1. extra rhodium atom in phosphosilicate glass with a 1:8 P-to-Si ratio, charge state 0, ground-state site in each structural model, averaged over models: r²SCAN (remark: the glass is a bond-switching model) Bader charge on the Rh atom 0.25 e, total magnetisation 1 μB
2. water attack on SiH(GeH3)(OH)–H (molecular model of SiGe) with Si–H bond scission in the aqueous phase, in neat water with 3 additional explicit waters, associative route: r2SCAN-D4/SMD//B3LYP-D4 (remark: this method missed its lab check) complexation free energy at 25 °C (reactant complex minus separated reactants) 11.6 kJ/mol, Gibbs free energy of the first transition state (Si-O bond formation and 2 H transfers) relative to the separated reactants at 25 °C 71.1 kJ/mol, free energy of the adduct intermediate relative to the isolated reactants at 25 °C 72.2 kJ/mol, Gibbs free energy of TS2 (Si–H bond cleavage with H transfer) relative to the separated reactants at 25 °C 79.9 kJ/mol, Gibbs free energy change from the separated reactants to the product complex at 25 °C -73.5 kJ/mol